Simulation summary

rhombohedral Na₂Hg₇ (space group R-3m), ISPIN = 1
functional: DFT-r2SCAN
volume: 24.8 Å^3/atom

Dy3MgThS7 (space group Cm)
functional: DFT-PBEsol
volumetric mass density: 6.21 g/cm^3
DOS(E_F): 0.17 per eV per atom

Ga3W2Mo2Se11 (space group C2)
functional: DD-r²SCANH with spin-orbit coupling
DD-r²SCANH direct–fundamental gap difference E_g,dir − E_g: 0.08 eV

wolframite-type MnWO₄, gap: HSE06, wavelength: 193, thickness: 500
functional: an independent-particle absorption spectrum (r²SCAN, shifted to HSE06's gap)
calculated optical absorption edge minus bandgap: 0.11 eV
refractive index at 193 nm: 2.64
birefringence (λ = 193 nm): 0.439
lab value: refractive index 2.22 (huebnerite, at 589 nm), size of the birefringence 0.13 (hübnerite, single crystal, at 589 nm)

orthorhombic Ti₂Be₃Si (space group Pmna)
functional: DFT-r2SCAN
largest site-resolved magnetic moment: 0.53 μ_B
saturation magnetisation μ_0M_s: 0.00 T
absolute value of the spin polarization at E_F: 0.00 %
min(E_non-FM) − E_FM: -11.6 meV per magnetic atom

rhombohedral ScIn₁₇N₁₈ (space group R3m), temperature: 300, grain: 20
functional: r²SCAN+rVV10
c-axis κ_lat at 300 K from first-principles Boltzmann transport (r²SCAN): 63.28 W/mK

trigonal Ni₅Be₄Si₂(0001) (space group P-3m1), ISPIN = 1
functional: DFT-r2SCAN
workfunction: 4.89 eV

monoclinic Ba₄CaTiNb₂O₁₂ (space group Cm)
functional: r²SCAN with the gap of HSE06, with independent particles
film extinction coefficient at 193 nm: 1.24
Re(ñ) of the film at 193 nm: 2.27

monoclinic Ca₂Si₅N₈ (space group Cc)
functional: DFT-r2SCAN
volume: 12.0 Å^3/atom

tetragonal K₂MgSb (space group P4/nmm), wavelength: 555, thickness: 200
functional: PBEsol, for the best-conducting or the mean polarisation
energy of the first plasmon for the polarisation of highest conductivity or averaged over polarisations: 0.94 eV
photon energy for an interband contribution of 1 to the imaginary permittivity (light polarized along the best-conducting direction or polarization-averaged): 0.89 eV

tetragonal Cu₄MgNb₂Te₈ (space group I-4m2), temperature: 600, bands: hse06, carriers: holes, doping: 19
functional: phonons at Γ and the response to a field (r²SCAN)
DC dielectric constant specified in the AMSET settings: 8.2
ħω_po: 22 meV

hexagonal Na₃Nb₃MoTe₈ (space group P6₃/mmc)
functional: r²SCAN+rVV10 with independent particles and HSE06's gap
polarization-dependent absorption edge shift: 0.43 eV
IPA optical dielectric constant: 12.74
photovoltaic efficiency limit for an absorber thickness of 500 nm: 27.9 %
abs. coeff. (589 nm): 30.30 per μm